First-principles data

[vdW-DF3-opt1] BaIrGa2 (R-3m, rhombohedral): DOS within ~0.2 eV of E_F = 0.715 states/eV per atom, mean Fermi velocity ⟨v_F⟩ = 5.148 10⁵ m/s
[HISS] V3W5 (P4/mmm), (110) surface, 8.7 Å film (remark: doubtful): DOS within ~0.2 eV of E_F = 0.530 states/eV per atom
[GGA-PBEsol] NiHfAs2, (001) film, about 13 Å thick (on the ordered crystal's own axes), with Sb for the outermost As: DOS within ~0.2 eV of E_F = 0.439 states/eV per atom
[MS0] HfTiAuCu (P4mm): DOS within ~0.2 eV of E_F = 0.531 states/eV per atom, mean Fermi velocity ⟨v_F⟩ = 4.122 10⁵ m/s
[HSE06 hybrid DFT] ScZrN2 (P4/mmm, tetragonal), (110) face, 11.3-Å-thick slab: DOS within ~0.2 eV of E_F = 0.228 states/eV per atom
[DFT-LDA] RuPtP, (110) slab, around 8 Å in thickness: DOS within ~0.2 eV of E_F = 0.555 states/eV per atom
[r2SCAN meta-GGA] BaIr (R-3m, rhombohedral), (11-20) face, 4.4-Å-thick slab: DOS within ~0.2 eV of E_F = 0.464 states/eV per atom, highest spin moment of any atom = 0.000 μB
[GGA-PBEsol] tungsten diarsenide (WAs2) (Cmc21, orthorhombic), (010) face, 5.9-Å-thick slab: DOS within ~0.2 eV of E_F = 0.763 states/eV per atom
[DFT-LDA] Zr5In (Cmmm, orthorhombic), (010) face, 20.4-Å-thick slab: DOS within ~0.2 eV of E_F = 1.374 states/eV per atom
[DFT-LDA] PuRu (Pm-3m, cubic), (110) face, 4.7-Å-thick slab (remark: doubtful): DOS within ~0.2 eV of E_F = 2.938 states/eV per atom, spin polarisation in the vicinity of the Fermi level = 71.01 %, highest spin moment of any atom = 4.372 μB
[GGA-PBEsol] Fe5WSi4, (110) slab, film thickness ~8 Å, plane indexed on the ordered lattice, Cr replacing the outermost Fe atoms (remark: doubtful): DOS within ~0.2 eV of E_F = 0.801 states/eV per atom, spin polarisation in the vicinity of the Fermi level = -5.37 %, highest spin moment of any atom = 1.843 μB
[r2SCAN meta-GGA] CaTcF6 (Fm-3m, cubic), (110) face, 8.8-Å-thick slab: DOS within ~0.2 eV of E_F = 1.650 states/eV per atom